Simulation summary

1. LiAgAu$_2$Ti$_2$O$_6$ (space group C2, no. 5): r²SCAN density 7.94 g/cm³, energy relative to competing phases -5 meV/atom, atomisation energy per atom 5.17 eV/atom
2. Te$_2$SO$_7$ (space group Pmn2$_1$, no. 31): r2SCAN+D4 density 4.61 g/cm³, energy relative to competing phases -47 meV/atom [expt.: density 4.61 g/cm³ (calculated from X-ray cell)]